Neutral antisite S on the Se sublattice (site 2 of 2) in In3Se2S (C2/m) (36-atom cell, from the pure elements) was studied in r2SCAN+rVV10 (remark: doubtful: it includes the strain energy of another functional's geometry), where its defect formation energy equals -0.21 eV.

Within DFT (r2SCAN), the neutral Ca self-interstitial in Ca2Au8Sn (P-1) (33-atom cell, from the pure elements) (remark: doubtful: it includes the strain energy of another functional's geometry) is found to have a defect formation energy of -0.22 eV.

A neutral Au vacancy defect (site 1 of 2) in Au3Ag12In (P4/mmm) (32-atom cell, from the pure elements) was studied in MS-B86bl (remark: doubtful: it includes the strain energy of another functional's geometry), where its defect formation energy equals 1.08 eV.

Within r2SCAN+D4, a neutral Cl vacancy defect (site 4 of 6) in SbBrCl3 (P1) (30-atom cell, from the pure elements) is found to have a defect formation energy of 1.37 eV.

A neutral Sb vacancy defect in ordered GaAs0.6Sb0.4 (Cm) (30-atom cell, from the pure elements) was studied in DFT-LDA (remark: doubtful: it includes the strain energy of another functional's geometry), where its defect formation energy equals 3.03 eV.

Within DFT-LDA, a neutral I vacancy defect (site 3 of 3) in CuI3 (P-1) (32-atom cell, Cu-rich) (remark: doubtful: it includes the strain energy of another functional's geometry) is found to have a defect formation energy of 0.78 eV.

A neutral Ni vacancy defect (site 3 of 3) in Fe2Pt3Ni3 (Pmmm) (32-atom cell, from the pure elements) was studied in SevenNet-0 (machine-learned potential), where its defect formation energy equals 0.84 eV.

Within DFT (r2SCAN), a neutral Ru vacancy defect in MgRuIrSn (F-43m) (32-atom cell, from the pure elements) is found to have a defect formation energy of 0.13 eV.

Within r2SCAN+D4, a neutral H interstitial in Al5AsSb4 (I-4) (40-atom cell, from the pure elements) (remark: doubtful: it includes the strain energy of another functional's geometry) is found to have a defect formation energy of 1.72 eV.

Within hybrid DFT (HSE06), neutral antisite Zr on the Bi sublattice in Sc2Zr2BiAs (I4mm) (30-atom cell, from the pure elements) (remark: doubtful: it includes the strain energy of another functional's geometry) is found to have a defect formation energy of 3.62 eV.

Neutral H at an interstitial site in AuAsTe (P-1) (30-atom cell, from the pure elements) was studied in hybrid DFT (HSE06) (remark: doubtful: it includes the strain energy of another functional's geometry), where its defect formation energy equals 0.54 eV.

Neutral N at an interstitial site in rock-salt hafnium carbide (54-atom cell, C-rich) was studied in DFT (PBEsol), where its defect formation energy equals 2.98 eV.

Within hybrid DFT (HSE06), a neutral Sc vacancy defect in ScZr2InN (P4/mmm) (30-atom cell, from the pure elements) (remark: doubtful: it includes the strain energy of another functional's geometry) is found to have a defect formation energy of 1.74 eV.

Within DFT-LDA, a neutral At vacancy defect (site 2 of 4) in CdAt3 (C2) (32-atom cell, Cd-rich) (remark: doubtful: it includes the strain energy of another functional's geometry) is found to have a defect formation energy of 0.74 eV.

Within rVV10, a neutral Se vacancy defect (3-fold site) in Sb10Se3 (R-3m) (52-atom cell, Sb-rich) is found to have a defect formation energy of 1.40 eV.

Within r2SCAN+D3(BJ), a neutral C vacancy defect (site 3 of 5) in Si8C7Ge (Pmm2) (32-atom cell, from the pure elements) (remark: doubtful) is found to have a defect formation energy of 2.43 eV.

A neutral S vacancy defect (site 2 of 4) in ordered Ga0.625Al0.375Se0.5S0.5 (P3m1) (48-atom cell, from the pure elements) was studied in rVV10, where its defect formation energy equals 3.15 eV.

A neutral Ni interstitial in Ni2In2Bi (P3m1) (30-atom cell, from the pure elements) was studied in PET-OMat-S (machine-learned potential), where its defect formation energy equals 0.69 eV.

Within DFT (PBEsol), a neutral Sn-on-Ag antisite in AgAuSn (F-43m) (24-atom cell, from the pure elements) is found to have a defect formation energy of -0.45 eV.

Within AM05, a neutral Ir vacancy (next to 8 Ir and 4 Ni) in RuIr6Ni (P4/mmm) (32-atom cell, from the pure elements) (remark: doubtful: it includes the strain energy of another functional's geometry) is found to have a defect formation energy of 2.75 eV.

Within DFT (PBEsol), a neutral Ca vacancy defect (site 2 of 3) in SrCa5Ag6 (P2/m) (24-atom cell, from the pure elements) is found to have a defect formation energy of 0.90 eV.

Within DFT (PBEsol), a neutral N vacancy defect (site 3 of 3) in ScHf4N5 (R-3m) (30-atom cell, from the pure elements) is found to have a defect formation energy of 3.89 eV.

The neutral In self-interstitial in La2IrIn8 (P4/mmm) (33-atom cell, from the pure elements) was studied in DFT (PBEsol) (remark: doubtful), where its defect formation energy equals 1.05 eV.

Within r2SCAN+D3(BJ), neutral O at an interstitial site in Ag2RhBr6 (P-31m) (27-atom cell, from the pure elements) is found to have a defect formation energy of 0.76 eV.

A neutral Te vacancy in SnZnSeTe (Cm) (36-atom cell, from the pure elements) was studied in vdW-DF3-opt2 (remark: doubtful: it includes the strain energy of another functional's geometry), where its defect formation energy equals 1.20 eV.

Within PET-OMat-S (machine-learned potential), a neutral P vacancy in Y4AsPSe2 (P2/m) (32-atom cell, from the pure elements) is found to have a defect formation energy of 4.09 eV.

Neutral antisite P on the As sublattice (site 4 of 5) in ordered In0.125Al0.875P0.125As0.875 (Cm) (32-atom cell, from the pure elements) was studied in WC (remark: doubtful: it includes the strain energy of another functional's geometry), where its defect formation energy equals -0.22 eV.

A neutral Zn vacancy defect in Mg2ScZn (F-43m) (32-atom cell, from the pure elements) was studied in DFT (r2SCAN) (remark: doubtful), where its defect formation energy equals 1.96 eV.

Within DFT (r2SCAN), a neutral Al vacancy defect in MnCrAlO4 (Imma) (28-atom cell, from the pure elements) (remark: doubtful) is found to have a defect formation energy of 8.45 eV.

Within DFT (PBEsol), a neutral N vacancy defect (site 1 of 2) in Zr8Ga4CN3 (P-3m1) (48-atom cell, from the pure elements) is found to have a defect formation energy of 4.79 eV.

Neutral antisite Al on the Ti sublattice (3-fold site) in Ti2MoAlC2 (P63mc) (48-atom cell, from the pure elements) was studied in rev-vdW-DF2 (remark: doubtful: it includes the strain energy of another functional's geometry), where its defect formation energy equals 1.89 eV.

Within HSE06+D3(BJ), a neutral Se vacancy defect (site 3 of 3) in In4Ga2Te3Se3 (P3m1) (36-atom cell, from the pure elements) (remark: doubtful: it includes the strain energy of another functional's geometry) is found to have a defect formation energy of 3.10 eV.